First-principles data

compound & space group & case & theory & remark & result & observed \\
\hline
ordered In$_{0.25}$Ga$_{0.25}$Al$_{0.5}$N & P$\bar{4}$2c & magnesium on the indium site, on 1 of 4 sublattice sites & r²SCAN+rVV10 & - & total magnetic moment per cell 0.998 Bohr magnetons; maximum local spin moment 0.172 Bohr magnetons & - \\
K$_3$TiCl$_6$ & R$\bar{3}$ & - & HSE06 hybrid DFT & - & atomic volume 30.2 Å³ per atom & - \\
La$_4$SbN$_2$ & Cmcm & - & r2SCAN meta-GGA & - & E$_{form}$ -1.26 eV per atom & - \\
Bi$_2$SSeI$_2$ & Pm & isolated sheet, thickness of 2 layers & rVV10 & - & cleaving energy 0.29 J/m² & - \\
InB$_4$PSb$_4$ & I$\bar{4}$ & neutral antimony vacancy, 30-atom host supercell, chemical potentials taken from the elemental phases & PET-MAD-S 1.6 (machine-learned potential) & - & ΔE$_f$ 1.25 eV & - \\
Pt$_8$In & I4/mmm & (100)-oriented surface, 16.8 Å thick film & HSE06 hybrid DFT & - & density of states within about 0.2 eV of the Fermi energy 0.741 states/eV per atom & - \\
Ir$_3$Si & I4/mcm & cadmium on the iridium site (12-fold site), 16.7% Cd doping & MS-PBEl & - & density of states within about 0.4 eV of the Fermi energy 0.475 states/eV per atom & - \\
Al$_3$B$_2$As$_5$ & Cm & neutral arsenic vacancy (next to 1 B), 30-atom supercell & r2SCAN meta-GGA & - & total magnetic moment per cell 1 Bohr magnetons; maximum local spin moment 0.178 Bohr magnetons & - \\
Al$_2$BAs$_3$ & I$\bar{4}$m2 & silicon on the boron site, on 1 of 5 sublattice sites & DFT-LDA & doubtful: it includes the strain energy of another functional's geometry & substitution energy E$_{sub}$ -0.62 eV & - \\
B1 CdO & - & sulfur on the oxygen site, on 1 of 16 sublattice sites & HSE06 hybrid DFT & - & substitution energy E$_{sub}$ 1.66 eV & - \\
In6Ga2As5Sb3 & Pm & Sn substituting for As (site 3 of 5), 1 in 10 & HSE06 hybrid DFT & - & substitution energy E$_{sub}$ 1.23 eV & - \\
InBi & P63mc & (11-20) surface, 7.1 Å film & HSE06 hybrid DFT & - & conduction band minimum below the vacuum level 3.86 eV & - \\
CaSnF$_6$ & Fm$\bar{3}$m & (001)-oriented surface, 8.4 Å thick film & HSE12s & - & ionization potential 11.77 eV & - \\
Sc2Ni6Si & - & (100) film, about 8 Å thick (on the ordered crystal's own axes), with Pt for the outermost Ni & r2SCAN meta-GGA & - & work function φ 4.53 eV & - \\
Y$_8$AuGe$_5$ & I$\bar{4}$ & neutral gold on the germanium site (site 1 of 2), 28-atom supercell & HSE06 hybrid DFT & - & density of states within about 0.4 eV of the Fermi energy 0.536 states/eV per atom & - \\
HfTiSe4 & Imma & (110) surface, 7.7 Å film & r2SCAN meta-GGA & - & average nearest-neighbor distance 2.516 Å; extent of the slab's atomic coordinates along the surface normal 5.785 Å; shortest interatomic distance 2.426 Å & - \\
MgSiO$_3$ post-perovskite & Cmcm & indium on the silicon site, on 1 of 12 sublattice sites & HISS & doubtful: the cell isn't fully relaxed & calculated largest energy gap near the Fermi level 7.317 eV; calculated highest occupied to lowest unoccupied eigenvalue gap 0.143 eV; total magnetic moment per cell 1 Bohr magnetons; maximum local spin moment 0.154 Bohr magnetons & undoped MgSiO3 (enstatite, Pbca): band gap 8.8 eV (300 K, normal-incidence specular reflectance) \\
ordered CaZn$_2$In$_{0.5}$Ga$_{1.5}$ & P$\bar{4}$m2 & neutral zinc vacancy (site 1 of 3), 30-atom host supercell, chemical potentials taken from the elemental phases & r²SCAN+rVV10 & - & ΔE$_f$ 1.47 eV & - \\
CaYSe2 & P4/mmm & - & GGA-PBEsol & - & density of states within about 0.4 eV of the Fermi energy 0.305 states/eV per atom; Voigt–Reuss–Hill shear modulus 43.17 GPa; Young's modulus (Voigt–Reuss–Hill average) 107.4 GPa; elastic tensor component C$_{11}$ 123.2 GPa; elastic tensor component C$_{12}$ 70.69 GPa; elastic tensor component C$_{13}$ 16.94 GPa & - \\
HO$_2$RbS & C2/m & neutral V$_{Rb}$ (5-fold site), 40-atom supercell, elemental reference states & DFT-LDA & doubtful: it includes the strain energy of another functional's geometry & ΔE$_f$ 4.49 eV & - \\
CaTiO$_3$ & Imma & selenium on the oxygen site (4-fold site), on 1 of 24 sublattice sites & r2SCAN meta-GGA & doubtful & lattice parameter b 7.766 Å; lattice volume change on a per-atom basis 5.509 % & - \\
Y$_2$Cr$_2$CSi$_2$ & C2/m & (100)-oriented surface, 4.3 Å thick film & GGA-PBEsol & - & density of states within about 0.2 eV of the Fermi energy 0.826 states/eV per atom; spin polarisation near the Fermi level 15.82 %; maximum local spin moment 2.197 Bohr magnetons & - \\
Sn$_3$Ge$_2$Si & I$\bar{4}$m2 & - & HSEsol & - & calculated direct band gap 0.254 eV & - \\
Hf2Se3Te & C2/m & Bi substituting for Te, 1 in 4 & HSE06+D3(BJ) & - & density of states within about 0.4 eV of the Fermi energy 0.144 states/eV per atom & - \\
Pt$_6$AuCu$_5$ & Immm & (010)-oriented surface, 10.9 Å thick film & HSE06 hybrid DFT & - & density of states within about 0.2 eV of the Fermi energy 0.482 states/eV per atom & - \\
HgZn$_5$S$_6$ & P3m1 & neutral native sulfur interstitial, 48-atom host supercell, chemical potentials taken from the elemental phases & PET-OMAD-S (machine-learned potential) & - & ΔE$_f$ 1.64 eV & - \\
ordered ScZr$_{1.5}$Ti$_{0.5}$NbC$_4$ & C2/m & - & r2SCAN meta-GGA & - & density of states within about 0.4 eV of the Fermi energy 0.167 states/eV per atom; energy of mixing ΔE$_{mix}$ (reference states: ScZr$_2$NbC$_4$ and ScTi$_2$NbC$_4$, both in space group Imma) 16.67 meV/atom & - \\
K2H2SSe & P-1 & - & MS-B86bl & - & atomic volume 27.6 Å³ per atom & - \\
Sc$_3$Ir$_2$Cu & Cmmm & (100)-oriented surface, 6.8 Å thick film & HSE06 hybrid DFT & - & calculated band gap 0.00 eV & - \\
Cd2Hg3S3Se2 & Imm2 & - & r²SCAN+D3(BJ)-ATM & doubtful: the gap is so narrow that the bands may be inverted & hole effective mass m$_h$* harmonically averaged over directions 0.089 m0 & - \\
Ba2Zn4Si3GeO14 & Pm & - & MACE-MPA-0 (machine-learned potential) & - & E$_{form}$ -2.46 eV per atom & - \\
ordered Hg$_{0.25}$Zn$_{0.75}$S$_{0.75}$Se$_{0.25}$ & R3m & - & r2SCAN meta-GGA & - & calculated largest energy gap near the Fermi level 0.956 eV; calculated highest occupied to lowest unoccupied eigenvalue gap 0.956 eV & - \\